crystal; space group; case; functional; remark; result
Ca2Ge7O16; P-4b2; electrons; r2SCAN + spin-orbit coupling; -; "maximum S²σ/τ at 300 K 2.5 ×10¹⁰ W/(m K² s); maximum S²σ/τ at 600 K 7.2 ×10¹⁰ W/(m K² s); maximum S²σ/τ at 900 K 13 ×10¹⁰ W/(m K² s)"
AgBa4CuO6; Cmcm; calculated at 600 K; DFT-r2SCAN; -; "median mean free path of heat-carrying phonons 16 nm; median velocity of the phonons responsible for heat conduction 2.3 km/s; median τ_ph (heat carriers) 6.8 ps"
Ag3S3SeV; R3m; -; r2SCAN + spin-orbit coupling; The undoped crystal's own electrons and holes change the coefficient by 10 μV/K or more up to 10¹⁸ per cm³ at 600 K and up to 10¹⁹ at 900 K, and the second set's often at heavier doping and lower temperature too. Those values hang on the gap, and on giving electrons and holes the same relaxation time. r2SCAN usually makes a gap too narrow. HSE06 gives these bands a gap of 1.67 eV; "carrier concentration n = p in the undoped material at 600 K 2e+17 cm⁻³; carrier concentration n = p in the undoped material at 900 K 5.6e+18 cm⁻³"
CsMgCl3 (cesium magnesium trichloride); P6_3/mmc; -; r2SCAN and r2SCAN+rVV10; -; maximum polar-mode LO frequency ω_LO 357 cm-1
Ba2CuO2Cl; R-3m; holes; HSE06 + spin-orbit coupling; The holes are so heavy that they may hop rather than move in bands, which the calculation assumes; "S at carrier concentration 1e+18 cm⁻³ and T = 300 K 826 uV/K; S at carrier concentration 1e+19 cm⁻³ and T = 300 K 628 uV/K; S at carrier concentration 1e+20 cm⁻³ and T = 300 K 429 uV/K; S at carrier concentration 1e+21 cm⁻³ and T = 300 K 229 uV/K"
PtAg7; Fm-3m; -; PBEsol + spin-orbit coupling; -; "T_c (μ* = 0.10) 0.00 K; T_c (μ* = 0.16) 0.00 K"
Ba4Bi2O; I4mm; calculated at 300 K; r2SCAN+rVV10; -; "lattice contribution to the thermal conductivity along a within one grain of size 100 nm 1.3 W m⁻¹ K⁻¹; κ_L along b in a single 100 nm grain 1.3 W m⁻¹ K⁻¹; c-axis κ_ph within one 100 nm crystallite 0.54 W m⁻¹ K⁻¹"
MgNiO6Si2; C2/c; calculated at 300 K; r2SCAN+U; -; "median group velocity of heat-carrying phonons along the direction of lowest thermal conductivity 2.7 km/s; median heat-carrier lifetime in the least thermally conductive direction 7.8 ps"
ReTeS; F-43m; -; r2SCAN + spin-orbit coupling; The undoped crystal's own electrons and holes change the coefficient by 10 μV/K or more up to 10¹⁹ per cm³ at 300 K, up to 10¹⁹ at 600 K and up to 10²⁰ at 900 K, and the second set's often at heavier doping and lower temperature too. Those values hang on the gap, and on giving electrons and holes the same relaxation time. r2SCAN usually makes a gap too narrow. HSE06 gives these bands a gap of 0.43 eV; "S_undoped(300 K) with DOS scattering 164 uV/K; S_undoped(600 K) with DOS scattering 155 uV/K; S_undoped(900 K) with DOS scattering 138 uV/K"
Gd3MnAlS7; P63; at 600 K; DFT-r2SCAN; -; "median mean free path of heat-carrying phonons 20 nm; median velocity of the phonons responsible for heat conduction 2.3 km/s; median τ_ph (heat carriers) 7.5 ps"
CLaN2O2Y; P3m1; -; DFT-r2SCAN; -; "La c-axis RMS displacement at 298 K 0.079 angstrom; root-mean-square displacement of lanthanum perpendicular to the c axis at 298 K 0.073 angstrom; Y c-axis RMS displacement at 298 K 0.073 angstrom; root-mean-square displacement of yttrium perpendicular to the c axis at 298 K 0.078 angstrom; C c-axis RMS displacement at 298 K 0.082 angstrom; root-mean-square displacement of carbon perpendicular to the c axis at 298 K 0.096 angstrom"
Gd2GeO5; Pnma; -; DFT-r2SCAN; -; "square root of the a-axis mean-square displacement of O at 298 K 0.081 angstrom; square root of the b-axis mean-square displacement of O at 298 K 0.073 angstrom; O c-axis RMS displacement at 298 K 0.084 angstrom"